Calculated properties

Crystal & Space group & System & Method & Remark & Result \\
\hline
In2Ga3Sb5 & I-4m2 & neutral In vacancy, 30-atom cell, from the pure elements & PBEsol & - & formation enthalpy 1.9 eV \\
terbium oxide chloride(1 0 0) surface & No. 129 & 5.8 Å film & N12-SX & - & total magnetic moment per atom 2.0 μB/atom \\
Sr$_2$NiZn$_2$P$_3$ & No. 194 & barium at the strontium position, 1 in 12 & r²SCAN & - & substitutional energy 0.3 eV \\
Ti2CuAl3 & P63/mmc & (10-10) surface, 4.4 Å film & PBEsol & - & surface energy γ 1.9 J/m² \\
Pd$_3$Ni$_3$GeSi$_2$ & No. 157 & gallium at the silicon position, 1 in 6 & PBEsol & - & lattice constant a 6.147 angstrom; c-axis lattice parameter 3.494 angstrom; average nearest-neighbor distance at the 9-coordinate dopant site 2.531 angstrom; relative variation of the volume per atom 0.715 % \\
Ca6Zn5Sn & Immm & neutral Zn vacancy (site 2 of 3), 24-atom cell, from the pure elements & LDA & doubtful: it includes the strain energy of another functional's geometry & formation enthalpy 0.7 eV \\
lanthanum pyrosilicate & No. 1 & sulfur at the oxygen position (site 1 of 14), 1 in 28 & HSE06 & - & substitutional energy 3.4 eV \\
InAl$_3$P$_3$As & No. 6 & - & PET-OMat-S (machine-learned potential) & - & VRH shear modulus G 40.21 GPa; E$_{VRH}$ 101.7 GPa; Hill-averaged Poisson ratio 0.264; empirically predicted hardness H$_V$ 6.072 GPa; longitudinal sound velocity v$_l$ (polycrystalline) 6.154 km/s; polycrystalline shear wave velocity 3.484 km/s \\